{"formula": "O interstitial near the m-HfO2(001)/a-SiO2 interface", "case": "2.1 Å into the monoclinic HfO2 from interface 1, bonded to 1 O at charge +2, bonded to 1 Hf + 2 Si at charge -2", "xc": "HISS", "remark": "one site in one model; a metastable level in HSE06; includes a wider rearrangement of the stack; the defect moves or rebonds away from this site; its depth differs with its charge; the same calculation in HSE06 missed its lab check", "transition level above valence band of monoclinic HfO2 (+2/+1) [eV]": 2.99}